HSE06 hybrid DFT gives a Zn–vacancy defect pair (Zn_Al–Vac_Al) in α-alumina (charge -2, spin 1, about C1 symmetry, nucleus: Al with 6 O at 1.83 to 1.99 Å, 1.92 Å from the atom with the most spin) (remark: the isotropic part lacks core polarization) an isotropic ²⁷Al HFCC of -11.7 MHz and an axial part b of the aluminum-27 hyperfine interaction (A∥ = A_iso + 2b) of 0.65 MHz. r2SCAN on HSE06 geometries predicts that Y on Al's site next to interstitial N in wurtzite AlN (P63mc) (charge +2, spin 1/2, about C1 symmetry, nucleus: Al with 4 N at 1.82 to 1.96 Å, 2.79 Å from the atom with the most spin) (remark: the isotropic part lacks core polarization) has an isotropic ²⁷Al HFCC of 33.2 MHz and an axial part b of the aluminum-27 hyperfine interaction (A∥ = A_iso + 2b) of 7.44 MHz.